Relaxed structures from a DFT study of Be on B's site at the perfect screw dislocation in BN (F-43m)

They can include metastable forms and reference structures, such as a clean host or a free molecule. Learned potentials proposed many of the starting structures, and made any amorphous part.

The defect in the dipole's cell (B287BeN288, charge -1), relaxed in r2SCAN:
576
Lattice="13.5706 -12.5353 1.2763 13.1723 12.5353 -1.2763 0 0 10.2107" pbc="T T T"
N 7.882 5.994 -0.608
B 9.377 6.512 -0.483
N 9.376 8.055 -0.46
N 10.879 3.887 -0.353
N 16.787 6.028 -0.357
B 18.266 6.555 -0.433
N 15.319 3.929 -0.273
B 12.355 4.423 -0.311
B 16.788 4.469 -0.328
N 12.35 5.981 -0.334
B 13.821 6.521 -0.31
N 13.819 8.081 -0.283
B 10.862 8.599 -0.332
B 15.283 8.621 -0.278
N 13.875 1.823 -0.155
B 15.33 2.366 -0.191
N 10.897 10.117 -0.185
N 15.268 10.187 -0.199
B 12.298 10.669 -0.154
N 12.474 -0.289 0.031
B 9.505 0.197 0.01
B 25.072 0.238 0.026
B 2.735 0.282 0.026
B 13.915 0.255 -0.017
B 16.918 -1.809 0.192
N 8.151 -0.384 0.245
B 7.047 0.389 0.244
N 2.705 1.852 0.17
N 11.046 -2.397 0.253
B 4.154 2.398 0.251
N 4.157 3.953 0.34
B 19.939 -3.901 0.501
N 19.915 -2.339 0.456
B 8.083 -1.857 0.48
N 7.128 1.865 0.506
B 22.024 2.337 0.486
N 22.01 3.905 0.516
B 5.635 4.477 0.456
B 7.13 6.539 0.598
B 6.576 -3.899 0.764
N 6.574 -2.335 0.813
B 21.455 -1.867 0.767
N 20.499 1.868 0.774
B 8.648 2.335 0.791
N 8.639 3.894 0.762
B 19.011 4.476 0.818
N 10.123 5.971 0.843
N 19.014 6.029 0.796
N 5.09 -4.419 0.864
N 17.532 3.952 0.936
B 10.129 4.416 0.863
B 11.606 6.5 0.922
B 16.041 6.543 0.942
N 21.52 -0.388 1.03
B 20.422 0.384 1.031
B 17.532 2.396 1.025
N 13.104 3.904 0.998
B 14.573 4.444 0.993
N 14.569 6.005 0.966
N 11.608 8.045 0.957
N 16.037 8.106 0.965
B 13.071 8.596 1.007
B 3.549 -1.808 1.084
N 11.661 1.798 1.08
N 16.078 1.85 1.108
B 13.12 2.34 1.079
N 13.074 10.16 1.095
B 14.513 10.702 1.126
N 10.289 -0.318 1.343
N 14.669 -0.262 1.3
N 25.849 -0.284 1.256
N 3.497 -0.235 1.254
N 19.062 -0.205 1.291
B 11.716 0.226 1.266
B 22.889 0.198 1.256
B 0.538 0.254 1.298
B 4.919 0.323 1.333
B 16.112 0.283 1.252
B 14.706 -1.83 1.432
N 11.868 -10.712 1.484
B 13.316 -10.187 1.479
B 13.263 -3.935 1.55
N 13.25 -2.372 1.469
N 17.678 -2.328 1.549
B 10.298 -1.877 1.526
N 4.904 1.879 1.525
N 13.303 -8.619 1.557
B 14.767 -8.087 1.561
N 14.761 -6.524 1.587
B 11.798 -6.03 1.634
B 16.234 -5.99 1.61
N 11.794 -4.471 1.605
N 16.226 -4.428 1.587
B 17.703 -3.898 1.627
B 19.15 -1.796 1.576
N 22.792 1.798 1.618
B 10.327 -8.117 1.691
N 10.319 -6.556 1.71
N 8.837 -2.417 1.702
B 6.364 2.412 1.707
N 19.208 -6.509 1.754
B 8.828 -3.948 1.774
N 6.386 3.946 1.781
B 7.33 -5.998 1.949
N 20.698 -4.445 1.865
B 7.884 4.442 1.949
B 21.258 4.442 1.878
N 7.883 5.994 1.945
N 7.331 -4.442 1.956
B 22.205 -3.946 2.045
N 19.76 3.948 2.047
N 22.212 -2.421 2.117
B 19.742 2.409 2.119
B 9.378 6.504 2.071
B 18.267 6.555 2.12
N 9.379 8.048 2.095
B 4.338 -3.897 2.2
B 5.786 -1.794 2.249
N 9.427 1.779 2.228
N 10.879 3.885 2.199
B 12.356 4.419 2.243
B 16.788 4.468 2.225
N 12.352 5.976 2.22
N 16.788 6.027 2.195
B 13.824 6.518 2.243
B 10.86 8.577 2.213
N 4.321 -2.327 2.28
B 23.691 -1.889 2.297
N 18.277 1.879 2.304
B 10.895 2.318 2.28
N 15.319 3.929 2.279
N 13.822 8.079 2.27
B 15.287 8.62 2.276
N 10.855 10.132 2.314
N 13.875 1.822 2.397
B 15.331 2.366 2.362
N 15.274 10.187 2.356
B 12.308 10.674 2.386
N 1.302 -0.261 2.533
N 23.664 -0.315 2.496
N 5.697 -0.205 2.532
B 13.915 0.255 2.536
B 18.295 0.321 2.495
N 12.474 -0.289 2.584
N 16.866 -0.235 2.575
B 9.505 0.197 2.562
B 25.088 0.222 2.566
B 2.738 0.284 2.578
N 14.074 -10.707 2.713
B 15.524 -10.168 2.746
B 12.501 -1.855 2.723
B 16.919 -1.808 2.746
N 2.706 1.853 2.723
B 11.094 -10.211 2.831
N 15.515 -8.602 2.827
N 14.009 -4.449 2.837
B 15.479 -3.913 2.83
N 11.046 -2.397 2.805
N 15.459 -2.347 2.752
N 8.151 -0.384 2.798
B 7.047 0.389 2.796
B 4.155 2.399 2.804
N 11.077 -8.638 2.911
B 12.551 -8.109 2.866
B 16.982 -8.064 2.88
N 12.544 -6.545 2.889
N 16.98 -6.506 2.909
B 14.016 -6.012 2.863
B 11.05 -3.953 2.892
N 4.157 3.953 2.893
B 9.573 -6.03 3.032
B 18.462 -5.98 2.983
N 9.574 -4.481 3.008
N 18.455 -4.421 2.962
N 19.941 -2.338 3.009
B 8.083 -1.857 3.033
B 22.029 2.332 3.031
B 5.636 4.477 3.009
B 19.948 -3.899 3.057
N 7.128 1.865 3.058
N 22.011 3.901 3.069
N 8.083 -6.536 3.158
B 7.131 6.537 3.152
B 6.576 -3.899 3.317
B 21.463 -1.862 3.338
N 20.502 1.866 3.325
B 8.648 2.334 3.344
N 8.639 3.893 3.315
N 19.014 6.028 3.348
N 5.091 -4.42 3.416
N 6.574 -2.335 3.365
B 10.13 4.413 3.416
B 19.012 4.475 3.371
N 10.124 5.969 3.395
N 17.533 3.952 3.489
B 14.574 4.442 3.545
N 14.57 6.003 3.518
B 11.606 6.498 3.472
B 16.042 6.543 3.494
N 11.605 8.052 3.5
N 16.039 8.105 3.517
B 3.553 -1.808 3.637
N 21.526 -0.388 3.584
B 20.424 0.385 3.583
N 11.661 1.797 3.632
B 13.12 2.339 3.632
B 17.533 2.396 3.578
N 13.105 3.901 3.551
B 13.072 8.595 3.556
N 13.063 10.158 3.637
N 16.079 1.85 3.661
B 14.513 10.702 3.675
N 25.85 -0.29 3.804
N 3.498 -0.235 3.807
N 19.068 -0.207 3.845
B 11.716 0.226 3.818
B 22.885 0.187 3.817
B 0.543 0.253 3.849
B 16.112 0.283 3.805
N 10.29 -0.318 3.896
N 14.669 -0.262 3.853
B 4.92 0.324 3.886
N 11.86 -10.731 4.033
B 13.315 -10.195 4.029
N 13.25 -2.372 4.022
B 14.706 -1.83 3.985
N 13.3 -8.625 4.11
B 14.767 -8.089 4.114
N 14.761 -6.525 4.14
N 16.228 -4.427 4.139
B 13.263 -3.935 4.102
N 17.686 -2.328 4.099
B 10.297 -1.877 4.079
B 19.163 -1.798 4.132
N 4.905 1.879 4.078
B 10.327 -8.119 4.243
B 11.798 -6.031 4.186
B 16.235 -5.99 4.163
N 11.794 -4.471 4.158
B 17.707 -3.897 4.179
N 22.799 1.782 4.16
N 10.319 -6.558 4.263
N 19.209 -6.509 4.307
B 8.829 -3.948 4.326
N 8.837 -2.417 4.254
B 6.364 2.411 4.26
N 6.385 3.945 4.334
N 20.701 -4.446 4.42
B 21.258 4.44 4.429
B 7.331 -5.998 4.502
N 7.331 -4.442 4.509
B 7.883 4.441 4.503
N 7.883 5.992 4.498
B 22.205 -3.951 4.604
N 19.76 3.946 4.6
B 9.377 6.502 4.625
N 9.377 8.046 4.645
N 22.21 -2.422 4.675
B 19.742 2.408 4.673
N 16.788 6.027 4.748
B 18.266 6.554 4.672
B 4.339 -3.898 4.752
N 4.323 -2.327 4.832
B 5.788 -1.794 4.802
N 9.427 1.779 4.781
B 10.895 2.318 4.833
N 10.879 3.885 4.752
N 15.319 3.929 4.832
B 12.356 4.419 4.794
B 16.788 4.468 4.777
N 12.352 5.976 4.768
B 13.824 6.518 4.794
N 13.822 8.078 4.818
B 10.858 8.575 4.763
B 15.287 8.619 4.826
N 10.853 10.129 4.839
B 23.678 -1.886 4.856
N 18.278 1.878 4.856
B 15.33 2.366 4.915
N 15.274 10.186 4.904
B 12.307 10.672 4.936
N 23.664 -0.321 5.045
B 18.296 0.319 5.049
N 13.875 1.822 4.95
N 1.301 -0.263 5.084
N 12.474 -0.289 5.136
N 5.697 -0.205 5.085
N 16.867 -0.236 5.127
B 9.505 0.197 5.115
B 25.089 0.22 5.121
B 2.738 0.283 5.131
B 13.915 0.255 5.089
N 14.073 -10.71 5.264
B 15.525 -10.168 5.298
N 15.46 -2.347 5.303
B 12.501 -1.855 5.275
B 16.922 -1.81 5.298
B 7.047 0.389 5.349
N 2.705 1.851 5.275
B 11.094 -10.219 5.382
N 15.514 -8.603 5.38
B 12.55 -8.113 5.418
B 16.982 -8.065 5.433
N 12.543 -6.548 5.441
B 14.016 -6.013 5.416
N 14.009 -4.449 5.389
B 11.049 -3.954 5.445
B 15.479 -3.913 5.382
N 11.046 -2.398 5.358
N 8.152 -0.384 5.351
B 4.155 2.398 5.357
N 4.156 3.952 5.445
N 11.076 -8.644 5.462
N 16.98 -6.507 5.461
B 18.461 -5.98 5.536
N 18.455 -4.422 5.514
B 9.573 -6.031 5.584
N 9.574 -4.482 5.56
B 19.948 -3.901 5.613
N 19.941 -2.339 5.562
B 8.084 -1.857 5.586
N 7.128 1.865 5.611
B 22.025 2.328 5.589
N 22.011 3.897 5.62
B 5.635 4.476 5.562
N 8.083 -6.537 5.711
B 7.129 6.536 5.705
B 6.576 -3.899 5.87
N 6.574 -2.335 5.918
B 21.464 -1.865 5.904
N 20.502 1.864 5.878
B 8.648 2.334 5.896
N 8.639 3.893 5.868
B 19.011 4.475 5.923
N 10.122 5.968 5.947
N 19.014 6.028 5.901
N 5.091 -4.42 5.969
N 17.532 3.952 6.041
B 10.129 4.414 5.969
B 11.606 6.498 6.021
B 16.041 6.543 6.047
N 11.607 8.041 6.042
N 21.525 -0.389 6.138
B 20.423 0.383 6.14
B 17.532 2.396 6.13
N 13.104 3.904 6.104
B 14.573 4.444 6.098
N 14.569 6.005 6.071
N 16.037 8.106 6.07
B 13.07 8.595 6.105
B 3.553 -1.809 6.189
N 11.661 1.798 6.185
N 16.078 1.85 6.214
B 13.12 2.34 6.185
N 13.071 10.156 6.18
B 14.511 10.701 6.224
N 10.289 -0.318 6.448
N 14.669 -0.262 6.405
N 25.848 -0.293 6.355
N 3.497 -0.235 6.36
N 19.067 -0.208 6.399
B 11.716 0.226 6.371
B 22.881 0.187 6.383
B 0.541 0.251 6.403
B 4.919 0.323 6.439
B 16.112 0.282 6.358
B 14.706 -1.83 6.537
N 11.859 -10.736 6.584
B 13.315 -10.197 6.583
N 13.25 -2.372 6.574
B 10.297 -1.877 6.631
N 4.904 1.878 6.63
N 13.299 -8.627 6.662
B 14.766 -8.091 6.666
N 14.76 -6.526 6.692
B 11.798 -6.032 6.739
B 16.234 -5.991 6.715
N 11.794 -4.472 6.71
N 16.226 -4.429 6.691
B 13.263 -3.936 6.655
B 17.704 -3.899 6.732
N 17.683 -2.329 6.65
B 19.161 -1.804 6.69
N 22.798 1.781 6.713
B 10.327 -8.122 6.795
N 10.319 -6.56 6.815
N 8.837 -2.417 6.807
B 6.363 2.411 6.812
N 19.207 -6.51 6.859
B 8.828 -3.948 6.879
N 6.384 3.944 6.886
N 20.696 -4.448 6.971
B 21.256 4.443 6.982
N 7.88 5.991 7.049
B 7.33 -5.998 7.054
N 7.331 -4.442 7.062
B 7.882 4.441 7.055
B 22.203 -3.951 7.159
N 22.205 -2.425 7.224
B 19.739 2.409 7.227
N 19.759 3.948 7.152
B 9.374 6.506 7.176
B 18.266 6.555 7.225
N 9.372 8.045 7.194
B 4.338 -3.898 7.305
N 9.427 1.779 7.334
N 10.879 3.887 7.305
B 12.354 4.422 7.348
B 16.788 4.469 7.33
N 12.349 5.981 7.323
N 16.787 6.027 7.301
B 13.821 6.521 7.348
B 10.861 8.586 7.304
N 10.883 10.094 7.337
N 4.321 -2.327 7.385
B 23.686 -1.897 7.414
B 5.786 -1.794 7.355
N 18.277 1.878 7.409
B 10.895 2.319 7.386
N 15.319 3.929 7.385
N 13.818 8.08 7.372
B 15.283 8.621 7.38
N 13.874 1.823 7.503
B 15.33 2.366 7.467
N 15.269 10.186 7.458
B 12.287 10.662 7.482
N 1.299 -0.264 7.637
N 23.663 -0.324 7.603
N 5.696 -0.205 7.638
B 13.915 0.255 7.641
B 18.295 0.319 7.602
N 12.474 -0.289 7.689
N 16.865 -0.236 7.679
B 9.505 0.197 7.668
B 25.084 0.218 7.68
B 2.735 0.282 7.684
N 14.071 -10.712 7.817
B 12.501 -1.855 7.828
B 16.92 -1.81 7.85
N 2.704 1.851 7.827
B 11.092 -10.22 7.937
B 15.523 -10.17 7.851
N 15.513 -8.604 7.932
N 14.008 -4.45 7.942
B 15.478 -3.914 7.935
N 11.046 -2.398 7.911
N 15.459 -2.348 7.856
N 8.151 -0.384 7.903
B 7.047 0.389 7.902
B 4.154 2.397 7.909
N 11.076 -8.644 8.014
B 12.549 -8.114 7.971
B 16.98 -8.066 7.986
N 12.543 -6.548 7.994
N 16.977 -6.509 8.014
B 14.015 -6.013 7.968
B 11.05 -3.954 7.997
N 4.155 3.95 7.998
B 9.573 -6.031 8.136
B 18.458 -5.983 8.088
N 9.574 -4.481 8.112
N 18.45 -4.424 8.065
N 19.924 -2.338 8.104
B 8.083 -1.857 8.138
B 22.019 2.34 8.145
B 5.632 4.475 8.114
B 19.94 -3.903 8.163
N 7.128 1.865 8.164
N 22.009 3.905 8.171
N 8.083 -6.536 8.262
B 7.122 6.533 8.256
B 6.576 -3.899 8.423
N 20.498 1.869 8.432
B 8.648 2.335 8.449
N 8.639 3.894 8.42
N 5.09 -4.42 8.522
N 6.574 -2.335 8.471
B 21.456 -1.873 8.465
B 10.129 4.417 8.522
B 19.011 4.476 8.476
N 10.122 5.973 8.5
N 19.014 6.029 8.453
N 17.532 3.952 8.594
N 14.568 6.006 8.624
B 11.602 6.508 8.578
B 16.04 6.544 8.6
N 11.603 8.059 8.606
N 16.036 8.106 8.622
B 3.549 -1.809 8.742
N 21.524 -0.383 8.692
B 20.423 0.386 8.692
N 11.661 1.798 8.738
B 13.12 2.34 8.737
B 17.532 2.396 8.683
N 13.104 3.904 8.656
B 14.573 4.445 8.651
B 13.064 8.6 8.662
N 13.056 10.157 8.742
N 16.078 1.85 8.766
B 14.502 10.702 8.78
N 25.84 -0.293 8.91
N 3.496 -0.235 8.912
N 19.063 -0.206 8.949
B 11.716 0.227 8.924
B 16.112 0.282 8.91
N 10.289 -0.317 9.001
N 14.668 -0.262 8.957
B 0.533 0.249 8.957
B 22.883 0.197 8.954
B 4.918 0.323 8.992
N 11.857 -10.734 9.139
B 13.313 -10.197 9.137
N 13.249 -2.372 9.127
B 14.706 -1.83 9.089
N 13.298 -8.626 9.215
B 14.765 -8.091 9.219
N 14.76 -6.526 9.245
N 16.224 -4.429 9.244
B 13.263 -3.935 9.207
N 17.679 -2.329 9.203
B 10.297 -1.877 9.184
B 19.155 -1.801 9.236
N 4.904 1.879 9.183
B 10.326 -8.119 9.348
B 11.798 -6.031 9.291
B 16.233 -5.991 9.268
N 11.794 -4.471 9.262
B 17.702 -3.899 9.284
N 22.79 1.807 9.266
N 10.319 -6.557 9.367
N 19.203 -6.515 9.412
B 8.828 -3.948 9.431
N 8.837 -2.417 9.359
B 6.363 2.412 9.365
N 6.385 3.945 9.439
N 20.681 -4.463 9.52
B 21.256 4.444 9.536
B 7.33 -5.998 9.607
N 7.331 -4.442 9.614
B 7.883 4.443 9.608
B 22.183 -3.941 9.698
N 22.118 -2.448 9.744
N 19.759 3.949 9.705
B 19.74 2.41 9.779
B 4.337 -3.898 9.858
N 4.32 -2.327 9.938
B 5.786 -1.794 9.907
N 9.427 1.78 9.886
B 10.895 2.32 9.938
Be 23.666 -1.876 9.96
N 18.276 1.879 9.962
N 1.297 -0.263 10.19
N 5.696 -0.205 10.191
N 16.865 -0.236 10.232
N 23.655 -0.225 10.187
B 18.294 0.32 10.153
N 14.071 -10.71 10.37
B 15.522 -10.17 10.403
N 15.458 -2.347 10.409
B 12.501 -1.855 10.38
B 11.091 -10.211 10.493
N 15.513 -8.603 10.485
B 12.55 -8.11 10.524
B 16.98 -8.066 10.538
N 12.543 -6.545 10.546
B 14.016 -6.012 10.521
N 14.008 -4.449 10.495
B 15.478 -3.913 10.488
N 11.076 -8.637 10.567
N 16.977 -6.508 10.567
B 18.458 -5.982 10.64
N 18.448 -4.424 10.62
B 11.05 -3.953 10.55
B 9.573 -6.03 10.689
N 9.574 -4.481 10.665
N 8.083 -6.535 10.815
